[RPBE] single C adatom on the W(211) surface (remark: not checked against measurements): E_ads (vs. isolated atom, negative = bound) = -7.166 eV
[r²SCAN+rVV10] isolated Ta adatom on Ni(111) under 1.5% biaxial tensile strain (remark: this method missed its lab check on metal adatoms): E_ads (vs. isolated atom, negative = bound) = -6.564 eV
[rev-vdW-DF2] a single Ru adatom on monolayer MoTe2 (remark: the same calculation in r2SCAN+rVV10 missed its lab check on metal adatoms; the adatom is metastable, as it's lower once it enters or rearranges the surface): E_ads (vs. isolated atom, negative = bound) = -3.014 eV
[rev-vdW-DF2] a single Ga adatom on θ-TaN(0001), with a full layer of NH in the places of the next N (remark: the same calculation in r2SCAN+rVV10 missed its lab check on metal adatoms; an idealized termination): E_ads (vs. isolated atom, negative = bound) = -2.288 eV
[RPBE] single Si adatom on the V(110) surface (remark: not checked against measurements; the slab's magnetism may be an artefact): E_ads (vs. isolated atom, negative = bound) = -4.740 eV
[PBEsol] single S adatom on the Rh(111) surface (remark: not checked against measurements): E_ads (vs. isolated atom, negative = bound) = -6.028 eV
[PBEsol] a single Mo adatom on monolayer WS2 under 1.5% of biaxial tension (remark: the same calculation in r2SCAN+rVV10 missed its lab check on metal adatoms; the adatom is metastable, as it's lower once it enters or rearranges the surface; functionals disagree on its spin): E_ads (vs. isolated atom, negative = bound) = -1.674 eV
[r²SCAN+rVV10] single P adatom on the Pd(111) surface (remark: not checked against measurements; the slab's magnetism may be an artefact): E_ads (vs. isolated atom, negative = bound) = -5.495 eV
[RPBE] a single Re adatom on Ir(111) (remark: the same calculation in r2SCAN+rVV10 missed its lab check on metal adatoms): E_ads (vs. isolated atom, negative = bound) = -4.886 eV
[r²SCAN+rVV10] single Zr adatom on the Cu(100) surface (remark: this method missed its lab check on metal adatoms): E_ads (vs. isolated atom, negative = bound) = -4.338 eV
[PBEsol] single B_ad on bare, dimerized Ge(100) (buckled, p(2×2)) (remark: not checked against measurements; the adatom is metastable, as it's lower once it enters or rearranges the surface): E_ads (vs. isolated atom, negative = bound) = -4.206 eV
[HSE06+D3(BJ)//r²SCAN+rVV10] single Pd atom adsorbed on monolayer WSe2 (remark: the same calculation in r2SCAN+rVV10 missed its lab check on metal adatoms): E_ads (vs. isolated atom, negative = bound) = -2.032 eV
[r²SCAN+rVV10] single Sn adatom on H/Ru(0001) (θ_H = 1 ML in fcc hollows) (remark: this method missed its lab check on metal adatoms): E_ads (vs. isolated atom, negative = bound) = -3.593 eV
[PBEsol] Si₁ on H-passivated diamond(111) (one H per top C atom) (remark: not checked against measurements): E_ads (vs. isolated atom, negative = bound) = -0.527 eV
[HSE06+D3(BJ)//r²SCAN+rVV10] one chlorine atom adsorbed on a 1T-phase PtSe2 monolayer (remark: not checked against measurements): E_ads (vs. isolated atom, negative = bound) = -1.242 eV
[r²SCAN+rVV10] a single Cl adatom on bare RuO2(110) (remark: not checked against measurements; the slab's magnetism may be an artefact): E_ads (vs. isolated atom, negative = bound) = -2.991 eV
[PBEsol] single Hf adatom on Si(100)-(2×1):Cl (1 Cl per Si dimer atom) (remark: the same calculation in r2SCAN+rVV10 missed its lab check on metal adatoms; the adatom is metastable, as it's lower once it enters or rearranges the surface; it lies within the top layers, so is no ordinary adatom): E_ads (vs. isolated atom, negative = bound) = -5.073 eV
[RPBE] single Pd adatom on the Pt(100) surface (remark: the same calculation in r2SCAN+rVV10 missed its lab check on metal adatoms): E_ads (vs. isolated atom, negative = bound) = -3.185 eV
[PBEsol] single Au adatom on the Ta(100) surface (remark: the same calculation in r2SCAN+rVV10 missed its lab check on metal adatoms): E_ads (vs. isolated atom, negative = bound) = -4.688 eV
[RPBE] a single S adatom on bare TiN(111), ending in Ti (remark: not checked against measurements; the program warned about an electronic state; the slab's magnetism may be an artefact): E_ads (vs. isolated atom, negative = bound) = -6.272 eV
[PBEsol] isolated Mo adatom on Ag(111) under 1.5% biaxial tensile strain (remark: the same calculation in r2SCAN+rVV10 missed its lab check on metal adatoms): E_ads (vs. isolated atom, negative = bound) = -2.228 eV
[PBEsol] a single Y adatom on bare MgO(100) (remark: the same calculation in r2SCAN+rVV10 missed its lab check on metal adatoms): E_ads (vs. isolated atom, negative = bound) = -1.920 eV
[HSE06+D3(BJ)//r²SCAN+rVV10] a single V adatom on bare AlN(10-10) (remark: the same calculation in r2SCAN+rVV10 missed its lab check on metal adatoms): E_ads (vs. isolated atom, negative = bound) = -3.082 eV
[PBEsol] a single Ag adatom on Al(111) under 1.5% of biaxial tension (remark: the same calculation in r2SCAN+rVV10 missed its lab check on metal adatoms): E_ads (vs. isolated atom, negative = bound) = -2.559 eV